With rVV10, we obtain for Au substituting for Ir (next to 3 In and 6 Y) in Y3Ir2In4 (P-6) (25% Au) a density of electronic states g(E) within roughly 0.4 eV on either side of the Fermi level of 0.533 states/eV per atom. Calculations on Fe substituting for V (next to 4 Mo, 4 Pd and 6 V) in V3Mo2Pd (P4/mmm) (1 in 12) with PBEsol (remark: doubtful) yield an electron spin polarization in an energy window around EF of -5.21 % and a total spin moment ms of the cell of 2.934 μB.